r2SCAN on HSE06 geometries gives a Re atom occupying a Si lattice site in 4H-SiC (4H polytype, charge 0, spin 1/2, on the hexagonal site of Si, about Cs symmetry, nucleus: Si with 4 C at 1.88 to 1.89 Å, 3.14 Å from the atom with the most spin, mean of 2 alike) (remark: a mean over unlike nuclei or directions; the isotropic part lacks core polarization) an isotropic ²⁹Si hyperfine coupling a of -12.5 MHz and an axial ²⁹Si hyperfine coupling b (A∥ = a + 2b) of -1.41 MHz. PBEsol on HSE06 geometries predicts that a pair made of a Zn atom occupying an Al lattice site and an O atom occupying a N lattice site in wurtzite AlN (P6_3mc) (charge +1, spin 1/2, about Cs symmetry, nucleus: Al with 4 N at 1.87 to 1.91 Å, 1.91 Å from the atom with the most spin) (remark: the isotropic part lacks core polarization) has an isotropic ²⁷Al hyperfine coupling a of -11.4 MHz and an axial ²⁷Al hyperfine coupling b (A∥ = a + 2b) of 0.81 MHz. PBEsol on HSE06 geometries predicts that an Y atom occupying a Zr lattice site in HfZrO4 (Pc) (polar orthorhombic phase, Hf and Zr in alternate (001) planes, charge +1, spin 1, about C1 symmetry, nucleus: Y with 8 O at 2.14 to 3.04 Å, part of the defect, 2.38 Å from the atom with the most spin) (remark: a lower, rearranged state exists; the isotropic part lacks core polarization) has an isotropic ⁸⁹Y hyperfine coupling a of 1.53 MHz and an axial ⁸⁹Y hyperfine coupling b (A∥ = a + 2b) of -0.23 MHz. G0W0@ωB97X-D3(BJ)//ωB97X-D3(BJ) gives gaseous ZnEt2(NHMe2) (name: (dimethylamine)diethylzinc) (remark: not checked against measurements) a binding energy of occupied level 14 (counted from the highest, with levels of like energy grouped) of 15.2 eV, a binding energy of occupied level 15 (counted from the highest, with levels of like energy grouped) of 15.4 eV, a binding energy of occupied level 16 (counted from the highest, with levels of like energy grouped) of 15.9 eV, a binding energy of occupied level 17 (counted from the highest, with levels of like energy grouped) of 16.5 eV, a binding energy of occupied level 18 (counted from the highest, with levels of like energy grouped) of 17.6 eV and a binding energy of occupied level 19 (counted from the highest, with levels of like energy grouped) of 19.2 eV. PBE0-D3(BJ)/SMD//B3LYP-D4 gives the NH3-assisted Si(NH2)2(OH)-NH2 + H2O reaction (aqueous Si–N cleavage, silicon nitride cluster model) (3 further explicit waters, etchant at 1 mol/L, an alternative to the lowest path found, associative path) (remark: this method missed its lab check; ωB97M-V's Si-N barriers are far below those from measured etch rates) a Gibbs energy barrier at 25 °C (largest rise from the reactants or any minimum reached first) of 57.2 kJ/mol. LC-ωPBE-D3(BJ)/SMD//B3LYP-D4 with no outer waters gives the aqueous conversion of [Zr(C4H4O5)(H2O)5]²⁺ (distorted capped trigonal prismatic, singlet, ligand bound by 1 alcohol O and 1 carboxyl O, protonated at carboxyl O) to [Zr(C4H5O5)(OH)(H2O)4]²⁺ (pentagonal bipyramidal, singlet, ligand bound by 1 alcohol OH and 1 carboxyl O, protonated at carboxyl O and coordinated alcohol O) (balanced by liquid water; ligand, in any protonation state: L-malate) (remark: not checked against measurements) a standard Gibbs energy change at 25 °C of 1.8 kJ/mol. r2SCAN gives Si on the Mo site at the tetragonal MoSi2(110)/Ru(0001) coincidence interface (one antisite atom per 1.24 nm², matched at 7:19 surface cells, rotated by 4.2°, Ru strained by 1.6% and 1.3%) (remark: not checked against measurements; an idealized interface, with no sites tried inside the Ru; a lower structure may exist; a lower, rearranged form isn't counted) a segregation energy from a substitutional site in bulk MoSi2 (negative if bound) (most stable site) of -3.65 eV. r2SCAN gives NaCl (Fm-3m) (in shear on (111) along [11-2], other stresses relaxed) (remark: not checked against measurements; in r2SCAN an instability sets in before the peak) an engineering shear strain at the peak stress of 42 %. r2SCAN predicts that an extra Y atom in porous organosilicate dielectric (SiCOH) with 2 CH3 : 3 Si (charge 0, mean over cells' lowest sites) (remark: not checked against measurements; the glass is a bond-switching model) has a solution energy (against bulk Y) of 0.64 eV and a solution energy (against a free Y atom) of -3.47 eV. RPBE//rev-vdW-DF2 gives atomic H adsorbed on Al-terminated Al3Ti(110) precovered with 11.4 Cl per nm² (1.4 nm² cell) (remark: the same calculation in rev-vdW-DF2 missed its lab check on clean surfaces; the surface itself rearranges; the layer rearranges into a lower form than its reference; an adsorbed state may be short-lived; the layer has a lower arrangement that the search missed; may include a further rebuilding of the surface) a formation energy (against H2(g)) of -0.12 eV and a change in adsorption energy from the clean surface (positive if weaker) of -0.14 eV. HSE06 + transition-state theory with a kT/h prefactor predicts that missing O atom near the interface of amorphous La2O3 with amorphous SiO2 (6.1 Å into the amorphous La2O3 from interface 1, total charge +2, reaction: H in the O vacancy + H on a nearby anion → the vacancy + H2) (remark: one path at one site in one model; not checked against measurements) has a log10 of the zero-point-corrected forward rate per second (at 125 °C) of -1.9 and a log10 of the zero-point-corrected forward rate per second (at 400 °C) of 4.4. HSE06 gives an O vacancy near the interface of HfO2 on GaN(0001) (3.9 Å into the amorphous HfO2 from interface 2, the N face, (000-1), of GaN against HfO2, at a site bonded to 4 Hf) (remark: one site in one model; one charge is only metastable; the defect moves or rebonds away from this site; a lower structure may be missing; this method missed its lab check; includes rebonding) a mass-weighted displacement ΔQ between the charge states (+2/0) of 12.9 amu^½ Å.